First-principles data

Calculations on TlInUCl$_6$ in #163 with r2SCAN+U yield an EFG V$_{zz}$ (Cl) of -3.86 ×10²¹ V/m², an EFG asymmetry parameter η at the Cl site of 0.92, an abs(C$_Q$) for Cl of 7.62 MHz and a highest Cl NQR frequency of 4.31 MHz.